{"compound": "SrSnPbTe3", "space_group": "Imm2, orthorhombic", "method": "r²SCAN+SOC", "CBM effective mass [mₑ]": 0.15}
{"compound": "BeZn3S4", "space_group": "I-42m, tetragonal", "method": "SG4", "remark": "without LO-TO splitting", "top zone-centre optical mode [cm-1]": 538}
{"compound": "B2 MnPd", "space_group": "Pm-3m", "system": "+2% biaxial strain in the (110) plane", "method": "DFT (LDA)", "remark": "not the ground state; doubtful", "average band velocity magnitude at EF [10⁵ m/s]": 4.379, "elastic strain energy [meV atom⁻¹]": 8.853}
{"compound": "LaTeF", "space_group": "P63/mmc, hexagonal", "method": "r²SCAN0", "theoretical Eg^dir [eV]": 2.586}